Simulation summary

the gas-phase abstraction Ru(dmpd)2 + H → Ru(CH3C(CH2)CHC(CH2)CH2)(dmpd) + H2 (dmpd: 2,4-dimethylpentadienyl) was studied in PBE0-D3(BJ)//ωB97X-D3(BJ) (remark: the same calculation in ωB97M-V missed its lab check on activation energies), where its enthalpy barrier at 298 K with respect to the free reactants on the doublet potential energy surface equals 18.4 kJ/mol.
A B-for-P substitution in zincblende indium phosphide in F-43m (defect charge -2, concentration 1e20 cm⁻³, carrier-phonon scattering not included) was studied in HSE06 (partly with r²SCAN force constants) + T-matrix and Boltzmann transport (remark: the same calculation in r2SCAN missed its lab check on dopants that give free carriers; the defect's scattering is probably a little low), where its average inverse phonon lifetime due to defects at 0.5 THz equals 0.0048 ns⁻¹, its average inverse phonon lifetime due to defects at 1 THz equals 0.12 ns⁻¹, its average inverse phonon lifetime due to defects at 1.5 THz equals 3.8 ns⁻¹, its average inverse phonon lifetime due to defects at 2 THz equals 35 ns⁻¹ and its average inverse phonon lifetime due to defects at 3 THz equals 63 ns⁻¹.
Within transition-state theory on rev-vdW-DF2//r²SCAN+rVV10, the reaction Mo(cht)(CO)3 → Mo(cht)(CO)2* + CO (Mo(cht)(CO)3 = tricarbonyl(cycloheptatriene)molybdenum) on amorphous MoO3 with 4.1 OH per nm² (a model of molybdenum's native oxide) (1.46 nm² cell, gas at 10 Pa) (remark: this method missed its lab check on sticking probabilities; an electron probably moves on adsorption; an upper limit; from a constrained structure, not a true saddle; one patch of a glass that a learned potential made; with estimated vibrations) is found to have a log10 of the site-normalised net rate (s⁻¹) at 150 °C, parallel reactions not considered of -1.0, a log10 of the site-normalised net rate (s⁻¹) at 250 °C, parallel reactions not considered of -0.6, a log10 of the site-normalised net rate (s⁻¹) at 350 °C, parallel reactions not considered of -0.4 and a log10 of the site-normalised net rate (s⁻¹) at 450 °C, parallel reactions not considered of -0.2.
gaseous VCl3(SMe)⁻ (triplet, anion of: trichloro(methanethiolato)vanadium) was studied in ωB97X-D3(BJ), where its zero-point energy equals 1.164 eV.
Within r²SCAN+rVV10, Ta(NtBu)(NEt2)3 adsorbed on Si0.5Ge0.5(100)-(2×1), with one H on each dimer atom (intact molecule, surface coverage 0.41 nm^-2) (remark: not checked against measurements; one random arrangement of the alloy) is found to have an adsorption energy, defined as E(adsorbate/surface) − E(surface) − E(free adsorbate) of -0.80 eV.
Within DFT-PBEsol, N migration by the interstitial mechanism in zinc-blende GaP in F-43m (path: the lowest for long-range travel, charge 0) (remark: not checked against measurements) is found to have a diffusion energy barrier of 1.05 eV, an activation volume for migration (positive when the barrier increases with pressure) of -0.6 Å^3, a biaxial strain sensitivity of the activation energy for migration, (001) plane, tension positive, signed minimum over orientations of -47 meV/%, a highest slope of migration energy vs. tensile biaxial strain in the (001) plane among hop orientations of 105 meV/%, a (∂Em/∂ε)_min over orientations, uniaxial stress along [110], tension positive of -23 meV/% and a (∂Em/∂ε)_max over orientations, uniaxial stress along [110], tension positive of 65 meV/%.
Within LAK, CuLuSb2 in P4/nmm (r2SCAN-optimized geometry) is found to have a Sharvin conductance per unit area through the (001) plane of 0.225 ×10¹⁵ S/m², a Sharvin conductance per unit area through the (100) plane of 0.502 ×10¹⁵ S/m², a Sharvin conductance per unit area through the (110) plane of 0.443 ×10¹⁵ S/m², a Sharvin conductance per unit area through the (101) plane of 0.472 ×10¹⁵ S/m² and a Sharvin conductance per unit area through the (111) plane of 0.430 ×10¹⁵ S/m².
the Σ3 (111) symmetric tilt grain boundary about the [1-10] axis in CsCl-type RuAl, with Cu substituting for Ru (3.24 solute atoms/nm²) was studied in LAK + Landauer transport (remark: the same calculation in r2SCAN missed its lab check on pure metals' clean boundaries; the solute hardly binds there; the solute's site lies off the boundary plane; the functionals differ widely on the added resistance; may not be converged), where its impurity-induced excess boundary resistance (resistance × area) equals 0.25 fΩ m², its specific resistance equals 1.78 fΩ m², its mean electron reflectivity equals 71.2 % and its area-normalised Landauer conductance, G/A equals 0.4004 ×10¹⁵ S/m².
Within PBEsol on HSE06 geometries, an O vacancy next to an O vacancy in hafnium oxide (HfO2) in Pca21 (charge +1, spin 1/2, on the O site with 3 Hf at a mean 2.10 Å and the O site with 4 Hf at a mean 2.18 Å, about C1 symmetry, nucleus: Hf with 6 O at 2.10 to 2.21 Å, with the most spin) (remark: the electron may be partly the host's own) is found to have a site spin magnetisation (Voronoi-cell integration) of 0.192 electrons.
Within ωB97M-V//ωB97X-D3(BJ), the gas-phase dissociation InH3(CO)⁺ (in loosely held pieces) → InH3 + CO⁺ (remark: not checked against measurements) is found to have a ΔE_diss(0 K) of 5.08 eV.
Within r²SCAN + one-dimensional multiphonon theory with HSE06 coupling, a Sb-for-N substitution in beta-silicon nitride (N site surrounded by 3 Si atoms averaging 1.74 Å away, m_tot(q = +1) = 1 μB, m_tot(q = 0) = 0 μB) (remark: it has rearranged away from the named sites; one charge is never the lowest (negative U); from an extrapolated curve; other routes probably dominate; such values missed their lab check badly, and real capture can be far faster) is found to have a direct nonradiative multiphonon hole capture cross section at T = 300 K, initial charge state 0 of 4.8e-18 cm².
fcc Rh symmetric tilt Σ5 (310)/[001] GB with Mo solute (solute replacing Rh at 2.3 Å from the GB plane, coverage of 1 atom per 0.91 nm²) was studied in DFT (r2SCAN) (remark: this method missed its lab check), where its segregation energy relative to a substitutional site in bulk Rh (negative = favorable segregation) equals -0.04 eV.
The reaction Hf(NMe2)4 → C8H23HfN4* + H* (by C-H scission; Hf(NMe2)4 = tetrakis(dimethylamido)hafnium) at a full inhibitor layer of aniline (bound by aniline → C6H6N* + ½ H2; 2.0 per nm²), less one molecule per cell, on bare Co(0001) (1.47 nm² cell, gas at 10 Pa) was studied in transition-state theory on rev-vdW-DF2//r²SCAN+rVV10 (remark: not checked against measurements; with estimated vibrations), where its log10(k/s⁻¹) from the adsorbed state at 250 °C equals 4.2.
the Si vacancy on the Rh/Si-terminated (101) surface of MnP-type RhSi (surface atoms displaced to the lowest-energy structure found in the as-cut cell) was studied in RPBE (remark: not checked against measurements), where its E_f^eff at 300 °C (relative to stoichiometric bulk) equals 0.75 eV.
zirconium(IV) nitride (Zr3N4) in Pnma was studied in rev-vdW-DF2 (remark: not checked against measurements), where its heat of formation equals -1.72 eV atom⁻¹.
A Ga atom (bonded to 4 O at 1.82 to 1.88 Å) in amorphous InGaZnO4 (defect-free quenched configuration #6) was studied in HSE06 on r²SCAN geometries (remark: such values missed their lab check; a learned potential made the glass; the sign means little, as η is near 1), where its ⁷¹Ga quadrupolar coupling constant C_Q equals -14.2 MHz.
Within PBE0-D3(BJ)//ωB97X-D3(BJ), the SiCl⁺ + OH + 2e⁻ channel in electron ionization of gas-phase SiCl(OH) (remark: not checked against measurements) is found to have a thermodynamic threshold energy at 0 K of 12.57 eV.
wurtzite GaN with Y on 16.7% of the cation sites ((0001) film at -2% biaxial strain, one quasi-random Ga40Y8N48 cell) was studied in DFT-PBEsol (remark: the same calculation in r2SCAN+rVV10 missed its lab check), where its high-frequency relative permittivity ε∞ perpendicular to c equals 6.17 and its extraordinary component of the high-frequency dielectric tensor, E ∥ c equals 6.40.
The etch step (*O)SiF3 + MeOH(g) → *OH + SiF3(OCH3)(g) (MeOH breaking the last Si-O back bond; once the site has reacted with 2 HF) on α-cristobalite SiO2(101) with 4.9 single silanols per nm² (1.63 nm² cell) was studied in HSE06-D3(BJ)//r²SCAN+rVV10 with a CCSD(T) cluster correction (remark: r2SCAN+rVV10 missed its lab check on barriers; a higher saddle may lie on the way; the saddle covers only a later part of the step; the saddle covers only part of the step), where its reverse activation barrier with respect to the adsorbed final state equals 1.06 eV.
Within LAK on r²SCAN geometries, an O atom (bonded to 1 In and 2 Zn; 3.94 Å from the defect) at an O vacancy (charge 0; the missing O was bonded to 2 In and 2 Zn; nearest metals In at 1.7 Å, In at 2.2 Å, Zn at 2.2 Å, Zn at 2.6 Å and In at 3.4 Å) in amorphous In-Ga-Zn oxide (In:Ga:Zn = 4:2:3) (remark: such values missed their lab check; a learned potential made the glass) is found to have a ¹⁷O quadrupole coupling C_Q (eQV_zz/h) of 4.48 MHz.
a-Ga-Zn-O (Ga:Zn = 2:1) containing an H_i defect (S5 (168-atom structural model)) was studied in r²SCAN + transition-state theory (remark: a learned potential made the glass; not checked against measurements), where its ratio of proton to deuteron diffusion coefficients at 100 °C equals 1.1, its ratio of proton to deuteron diffusion coefficients at 200 °C equals 1.2, its ratio of proton to deuteron diffusion coefficients at 300 °C equals 1.2 and its ratio of proton to deuteron diffusion coefficients at 400 °C equals 1.3.
Within ωB97X-D3(BJ), gaseous TaCl⁻ (quartet, anion of: tantalum monochloride) is found to have a Hirshfeld partial charge on tantalum of -0.57 e, a Hirshfeld partial charge on chlorine of -0.43 e, a Hirshfeld spin population on the Ta atom of 2.90 and a Hirshfeld spin population on the Cl atom of 0.10.
the gas-phase dissociative ionization e⁻ + SnMe2I → SnMeI + CH3⁺ + 2 e⁻ was studied in r²SCAN-D4//ωB97X-D3(BJ) (remark: not checked against measurements), where its thermodynamic threshold energy at 0 K equals 11.49 eV.
Within ωB97X-D3(BJ), gaseous SnF4(py) (name: tetrafluoro(pyridine)tin) is found to have a Sn(center)–F(ligand) distance of 1.908 Å, a Sn–N separation of 2.238 Å, a smallest angle between two Sn–F bonds at the same Sn atom of 95 °, a θ_max(F–Sn–F) of 123 °, a smallest F–Sn–N bond angle of 84 ° and a largest F–Sn–N bond angle of 178 °.